formula  space group  functional  result
Hf3Rh4Si4  Immm  r²SCAN  modulus of elasticity in shear 97.5 GPa; elastic modulus 253 GPa; negative ratio of transverse to axial strain 0.30; volumetric mass density 10.4 g cm⁻³; incompressibility K 206 GPa; universal anisotropy 0.25
monoclinic Rb5ErMo4O16  #13  r²SCAN  O 2p electron count per atom (filled states) 4.8; mean energy of the filled oxygen 2p states measured from the valence band edge -1.58 eV
tetragonal Ru2TiGa  #123  r²SCAN  unscreened Drude plasma energy 4.98 eV; lowest unscreened intraband plasma energy over electric-field directions 4.42 eV; lowest plasmon energy 13.28 eV; total solar absorptance of an opaque surface 46 %; luminous transmittance of a 10 nm thick film 14 %; hyperbolic bandwidth 0.00 eV
monoclinic MnCu8Ga2  #12  r²SCAN  nearest-neighbour Cu–Ga distance 2.48 Å; smallest copper–copper separation d_min 2.55 Å; nearest-neighbour Mn–Cu distance 2.55 Å
monoclinic BaGa4O7  #15  r2SCAN shifted to the HSE06 gap  lowest photon energy with direct absorption coefficient α_dir ≥ 1 μm⁻¹ 4.66 eV; calculated absorption onset relative to the band gap 0.42 eV; lowest photon energy with direct absorption coefficient α_dir ≥ 10 μm⁻¹ 5.45 eV; direct-transition absorption coefficient α(589 nm) 0.00 per μm; ideal solar conversion efficiency of a 0.5 micron thick PV cell without phonon-assisted absorption 0.0 %
rhombohedral KTlB2Br8  #148  r2SCAN+rVV10  energy above hull (E_hull) 6 meV per atom; cohesive energy E_c 3.19 eV/atom; volumetric mass density 4.24 g cm⁻³; spin-orbit-corrected formation energy per atom -0.859 eV/atom
orthorhombic VMoB  #62  r²SCAN  density of states at the Fermi energy 0.33 per eV per atom
monoclinic Ra2Am(BO3)2  #12  r²SCAN  absolute value of the spin moment μ_S at the Am site (SOC included) 5.97 μ_B; total spin moment M_spin with spin–orbit coupling (SOC) 6.84 μB per formula unit
monoclinic Ag2HgSiTeS3  #8  r2SCAN+rVV10  n-type DOS effective mass 0.20 m0; 300 K effective density of conduction-band states N_C 2.2e+18 cm⁻³; gap to the next-higher conduction band 1.51 eV; hole eff. mass 0.80 m0; valence band DOS mass 1.6 m0; effective valence band density of states (300 K) 4.9e+19 cm⁻³
orthorhombic RbMgTiF6  #74  r2SCAN+U  V_zz at the Rb nucleus -1.27 ×10²¹ V/m²; EFG asymmetry (Rb) 0.28; modulus of the rubidium nuclear quadrupole coupling e²Qq/h 4.10 MHz; Rb NQR frequency ν_NQR (highest line) 2.08 MHz; V_zz at the Mg nucleus -1.43 ×10²¹ V/m²; EFG asymmetry (Mg) 0.15
orthorhombic Pd5CuIn2  #55  r²SCAN  PDOS(E_F) of palladium 4d orbitals per eV per atom of Pd 0.21; PDOS(E_F) of copper 3d orbitals per eV per atom of Cu 0.091; PDOS(E_F) of indium 5s orbitals per eV per atom of In 0.14; PDOS(E_F) of indium 5p orbitals per eV per atom of In 0.21
monoclinic C6H2N3Cl3  #4  r2SCAN+rVV10  nearest-neighbour C–H distance 1.08 Å; smallest nitrogen–nitrogen separation d_min 1.13 Å; smallest carbon–carbon separation d_min 1.38 Å; nearest-neighbour C–N distance 1.40 Å; nearest-neighbour C–Cl distance 1.72 Å
tetragonal FeZrTaO6  #102  r2SCAN+U  electron effective mass in the ab plane 17 m0; electron effective mass along [001] 7.3 m0
monoclinic K4IrO4  #12  r2SCAN shifted to the HSE06 gap  RI at 589 nm (vibration direction 29° from a) 1.69; index of refraction at 23° to the b-axis for a wavelength of 589 nm 2.04; refractive index (589 nm, 49° from c) 2.04
orthorhombic ScCo2Al  #51  r²SCAN  V_zz at the Sc nucleus 2.81 ×10²¹ V/m²; EFG asymmetry (Sc) 0.11; modulus of the scandium nuclear quadrupole coupling e²Qq/h 15.0 MHz; Sc NQR frequency ν_NQR (highest line) 3.20 MHz; V_zz at the Al nucleus 1.67 ×10²¹ V/m²; EFG asymmetry (Al) 0.03
tetragonal HfTi2AgN  #123  r²SCAN  net magnetic moment μ 0.0 Bohr magnetons per atom